[r2SCANh] Ba2HfTa2O6(BO3)2 [R-3]: ε_inf = 3.39, minimum optical phonon frequency at q = 0 = 47 cm^-1, ω_max(Γ) with LO–TO splitting = 1342 cm^-1
[HSE06, on the structure from r2SCAN] tetragonal VNbO4 [I4_1md]: ε_inf = 5.73
[r2SCANh] triclinic Mg2Ga2C5N10 [P-1]: ε_inf = 3.63, minimum optical phonon frequency at q = 0 = 119 cm^-1, ω_max(Γ) with LO–TO splitting = 2316 cm^-1
[r2SCAN] monoclinic TiZrSc2Y2Ca2O12 [Pc]: ε_inf = 4.52, minimum optical phonon frequency at q = 0 = 85 cm^-1, ω_max(Γ) with LO–TO splitting = 744 cm^-1, mean polar phonon frequency = 179 cm^-1
[r2SCAN] cubic Pt3Zr3Sb4 [I-43d]: ε_inf = 26.37, minimum optical phonon frequency at q = 0 = 65 cm^-1, ω_max(Γ) with LO–TO splitting = 212 cm^-1
[r2SCAN+U] trigonal W3Si2O13 [P31m]: ε_inf = 3.75, min. optical phonon freq. = 70 cm^-1, ω_max(Γ) with LO–TO splitting = 1216 cm^-1, greatest of the three principal refractive indices = 1.97, maximum principal-axis Born charge Z* for W = 8.74 e
[HSE06, on the structure from r2SCAN+U] triclinic W2Mn2Ca3O12 [P1]: ε_inf = 4.86
[r2SCANh] orthorhombic ordered ZnI2.5Cl0.5 [Pmma]: ε_inf = 3.80, minimum optical phonon frequency at q = 0 = -6 cm^-1, ω_max(Γ) with LO–TO splitting = 301 cm^-1
[r2SCANh] Zn2AlO2N [Cmc21]: ε_inf = 3.91, minimum optical phonon frequency at q = 0 = 119 cm^-1, ω_max(Γ) with LO–TO splitting = 864 cm^-1
[r2SCANh] trigonal ZnMg3Ca2P4 [P-3m1]: ε_inf = 7.26, minimum optical phonon frequency at q = 0 = 96 cm^-1, ω_max(Γ) with LO–TO splitting = 402 cm^-1
[r2SCAN] cubic TlBiTe2 (thallium bismuth ditelluride) [Fd-3m]: ε_inf = 25.28
[r2SCAN] rhombohedral NaSbSe2 [R-3m]: ε_inf = 10.64, minimum optical phonon frequency at q = 0 = 48 cm^-1, ω_max(Γ) with LO–TO splitting = 206 cm^-1, mean polar phonon frequency = 49 cm^-1
[HSE06, on the structure from r2SCAN+U] triclinic W3Bi17O33 [P1]: ε_inf = 5.85
[HSE06] hexagonal Nb3LaO6 [P6_3/mcm]: ε_inf = 7.92, minimum optical phonon frequency at q = 0 = 64 cm^-1, ω_max(Γ) with LO–TO splitting = 724 cm^-1
[r2SCAN0] CaIrO3-type aluminum(III) oxide: ε_inf = 3.12, minimum optical phonon frequency at q = 0 = 92 cm^-1, ω_max(Γ) with LO–TO splitting = 950 cm^-1 [observed: Al2O3 (phase not stated): electronic permittivity 3.1]
[PBEsol+U, on the structure from r2SCAN+U] FeTi2NbO8 [C2/m]: ε_inf = 7.77
[r2SCANh] TlPaO3 [Pm-3m]: ε_inf = 5.23, minimum optical phonon frequency at q = 0 = 53 cm^-1, ω_max(Γ) with LO–TO splitting = 650 cm^-1
[r2SCANh] rhombohedral Cu3SiSe3 [R-3]: ε_inf = 7.01, minimum optical phonon frequency at q = 0 = 35 cm^-1, ω_max(Γ) with LO–TO splitting = 482 cm^-1
[PBEsol+U] Mn2TiO6 [P1]: ε_inf = 8.40, minimum optical phonon frequency at q = 0 = 127 cm^-1, ω_max(Γ) with LO–TO splitting = 782 cm^-1, birefringence Δn at zero frequency = 1.99, frequency of the softest polar mode = 127 cm^-1
[r2SCAN] chalcopyrite magnesium silicon nitride: ε_inf = 4.15, minimum optical phonon frequency at q = 0 = 303 cm^-1, ω_max(Γ) with LO–TO splitting = 1016 cm^-1
[r2SCANh] trigonal Ti2PbBaO6 [P3m1]: ε_inf = 5.54, minimum optical phonon frequency at q = 0 = -62 cm^-1, ω_max(Γ) with LO–TO splitting = 835 cm^-1
[r2SCANh] orthorhombic Ti7La4Pb4O24 [Cmce]: ε_inf = 5.29, minimum optical phonon frequency at q = 0 = -125 cm^-1, ω_max(Γ) with LO–TO splitting = 907 cm^-1
[HSEsol] orthorhombic ZnCd2Se2S [Cmc2_1]: ε_inf = 5.82, minimum optical phonon frequency at q = 0 = 43 cm^-1, ω_max(Γ) with LO–TO splitting = 323 cm^-1
[r2SCANh] monoclinic Ti2ZrZn3N6 [Cc]: ε_inf = 6.76, minimum optical phonon frequency at q = 0 = 102 cm^-1, ω_max(Γ) with LO–TO splitting = 807 cm^-1
[r2SCANh] triclinic GaLuCs2O4 [P1]: ε_inf = 2.99, minimum optical phonon frequency at q = 0 = 20 cm^-1, ω_max(Γ) with LO–TO splitting = 831 cm^-1
[HSE06, on the structure from r2SCAN+U] monoclinic Mo2CuO7 [P2/c]: ε_inf = 3.61
[PBEsol+U] orthorhombic FeSi2O5 [Cccm]: ε_inf = 2.64, min. optical phonon freq. = 28 cm^-1, ω_max(Γ) with LO–TO splitting = 1259 cm^-1, 1/ε_∞ − 1/ε_0 = 0.191
[r2SCAN] trigonal Ti4La4BaO15 [P3c1]: ε_inf = 5.31, minimum optical phonon frequency at q = 0 = 43 cm^-1, ω_max(Γ) with LO–TO splitting = 790 cm^-1, mean polar phonon frequency = 95 cm^-1
[r2SCANh] monoclinic SnZn2GeN4 [Pc]: ε_inf = 5.74, minimum optical phonon frequency at q = 0 = 111 cm^-1, ω_max(Γ) with LO–TO splitting = 785 cm^-1
[r2SCAN] rhombohedral Sn2Na2Br3Cl3 [R3]: ε_inf = 3.63
[r2SCAN] triclinic MoO3 (molybdic anhydride) [P-1]: ε_inf = 5.41, minimum optical phonon frequency at q = 0 = 63 cm^-1, ω_max(Γ) with LO–TO splitting = 1027 cm^-1, mean polar phonon frequency = 196 cm^-1 [observed: MoO3 (Pnma): electronic permittivity 5.7]
[B3LYP] Li5Al3B2Te10 [P1]: ε_inf = 5.13, minimum optical phonon frequency at q = 0 = 32 cm^-1, ω_max(Γ) with LO–TO splitting = 666 cm^-1